First-principles data

| Compound | Symmetry | Theory | Mean electron mass [m_e] |
|---|---|---|---|
| C16H12F4N2 | P21/c | r²SCAN+rVV10 | 2.80 |
| CsRbSiSe3 | C2/m | r²SCAN+rVV10 | 1.10 |
| HgZn2Te3 | Cc | r²SCAN+rVV10 | 0.08 |
| Hg2CdO2(SO4) | P-1 | r2SCAN meta-GGA | 0.49 |
| ZnBe3Te4 | P-43m | r2SCAN meta-GGA | 0.38 |
| Cs2Y2PaS6 | C2/m | r²SCAN+rVV10 | 1.20 |
| Sr12Ti8O27 | P-1 | r²SCAN+U | 2.00 |
| CaGa2TeO6 | C2/c | r2SCAN meta-GGA | 1.70 |
| SrAgBiS3 | P21/m | r²SCAN+rVV10 | 0.39 |
| Ba2Te3 | P-1 | r²SCAN+rVV10 | 0.28 |
| CdThMo3O12 | P63/m | r2SCAN meta-GGA | 5.30 |
| KYCdBr6 | P-31c | r²SCAN+rVV10 | 1.00 |